First-principles data

Sm₃GaO₆ (Cmc2₁); r²SCAN; maximum squared thickness-shear coupling factor: 1.6 %; maximum e_31,f: 0.38 C/m²; energy-harvesting figure of merit FOM_max: 1.2 GPa
Mg₂TiRh₅B₂ (P4/mbm); r²SCAN; electron-phonon interaction constant λ_el-ph: 0.17; share of the total EPC constant due to the three lowest-frequency phonon branches: 7 %; superconducting T_c: 0.00 K; T_c (anisotropic): 0.00 K; electronic specific heat coefficient γ including electron-phonon enhancement: 5.8 mJ/(K² mol of formula units); spin-summed density of states at the Fermi energy: 0.21 per eV per atom
Cu₂FeInS₄ (I4̄2m); r²SCAN; phonon cutoff frequency: 359 cm^-1; maximum longitudinal phonon frequency at the Gamma point: 354 cm^-1; phonon band center: 202 cm^-1; Debye temperature θ_D from the average phonon frequency: 387 K; largest gap in the phonon spectrum: 72 cm^-1; phonon zero-point energy E_ZP: 37.5 meV per atom
La3ZnO6 (Cmc21); r²SCAN; pressure coefficient dω/dp of the highest optical phonon: 3.5 cm-1/GPa; Grüneisen parameter of the highest-frequency mode: 0.70; K_0: 109 GPa
CaAlAsO (P6₃mc); r²SCAN; highest polar longitudinal optical phonon frequency: 794 cm^-1
BaAu₂SnS₄ (C222₁); r²SCAN + SOC (remark: The undoped crystal's own electrons and holes change the coefficient by 10 μV/K or more up to 10¹⁸ per cm³ at 900 K, and the second set's often at heavier doping and lower temperature too. Those values hang on the gap, and on giving electrons and holes the same relaxation time. r2SCAN usually makes a gap too narrow. HSE06 gives these bands a gap of 1.40 eV); intrinsic Seebeck coefficient at 600 K with DOS scattering: -299 μV K⁻¹; intrinsic Seebeck coefficient at 900 K with DOS scattering: -169 μV K⁻¹
CaZn2P2 (P-3m1); r²SCAN; 298 K rms displacement ⟨u_c²⟩^(1/2) of calcium atoms: 0.092 Å; rms displacement of Ca perpendicular to c at 298 K: 0.089 Å; 298 K rms displacement ⟨u_c²⟩^(1/2) of zinc atoms: 0.102 Å; rms displacement of Zn perpendicular to c at 298 K: 0.093 Å; 298 K rms displacement ⟨u_c²⟩^(1/2) of phosphorus atoms: 0.084 Å; rms displacement of P perpendicular to c at 298 K: 0.078 Å
FeInTeO₆ (P4₂nm), at 600 K; r²SCAN+U; 3rd-order/2nd-order force ratio in percent for thermal displacements with classical statistics: 19; 100 × τ_4ph⁻¹/τ_total⁻¹ for heat-carrying modes: 7; coherence contribution to lattice thermal conductivity in percent: 9
LaNiF₅ (C2/c); r²SCAN+U; specific heat c_v at 298 K: 0.523 J/(g K)
I-Cu₂WS₄; r²SCAN+rVV10 and r²SCAN; position of the strongest Raman peak: 462 cm^-1; area percentage of the strongest Raman peak: 52; scattering efficiency of the strongest Raman line: 2900 ×10⁻⁹ per cm per sr; total Raman scattering efficiency: 5700 ×10⁻⁹ per cm per sr; average high-frequency dielectric constant ε_∞: 6.31
ordered Mg₀.₅Cd₀.₅S (P4̄m2); r²SCAN; average phonon frequency of the Mg atoms: 257 cm^-1; average phonon frequency of the Cd atoms: 99 cm^-1; average phonon frequency of the S atoms: 243 cm^-1
CaYO(BO3) (Pnma); r²SCAN (remark: without LO-TO splitting); highest-frequency Γ mode without LO–TO splitting: 1345 cm^-1